DFT results

[PBEsol] YbYO4 (#8): mean distance from the Yb site to its 7 nearest neighbours = 2.270 Å